Calculated properties

* chalcopyrite CdSb₂Sn, +2.4% biaxial strain in the (100) plane, other dimensions held: PET-MAD-S 1.6+D3(BJ) (machine-learned potential) lowest optical phonon at the zone centre (negative if imaginary) 44.72 cm⁻¹
* CaCrMnP2 (I-4m2), -3% biaxial strain in the (100) plane: PET-OMat-S (machine-learned potential) lowest optical phonon at the zone centre (negative if imaginary) 195.0 cm⁻¹